With r²SCAN+rVV10, we obtain for the cubic Na(100)/tetragonal Cu2ZnGeTe4(001) interface (remark: this method failed a lab check: work of separation) a work of separation of 1.61 J/m².
With r²SCAN+rVV10, we obtain for the monoclinic Ir4Si5(001)/tetragonal Cu2CdGeTe4(001) interface (remark: this method failed a lab check: work of separation) a work of separation of 1.22 J/m².
With r²SCAN+rVV10, we obtain for Pm-3n Nb3Te(110) on Im-3m W(110) a work of separation of 4.77 J/m², a shortest distance across of 2.46 Å and a contact potential of -1.39 eV.
With r²SCAN+rVV10, we obtain for the cubic Pb(111)/rhombohedral Bi2Te3(0001) interface (remark: this method failed a lab check: work of separation) a work of separation of 0.409 J/m².
With r²SCAN+rVV10, we obtain for the rhombohedral InSe(0001)/orthorhombic Ca3SiO(110) interface a work of separation of 0.819 J/m², a shortest distance across of 2.33 Å and an interface dipole of 1.92 eV.
Calculations on the cubic Al(100)/cubic SrS(100) interface with r²SCAN+rVV10 (remark: this method failed a lab check: work of separation) yield a work of separation of 0.546 J/m².
Calculations on Im-3m Na(100) on I41/amd Zr9S2(001) with r²SCAN+rVV10 yield a work of separation of 1.28 J/m², a shortest distance across of 3.31 Å and a contact potential of -0.939 eV.
Calculations on the cubic ThNiSn(100)/tetragonal BaTiO3(100) interface with r²SCAN+rVV10 yield a work of separation of 1.83 J/m², a shortest distance across of 1.81 Å and an interface dipole of -0.340 eV.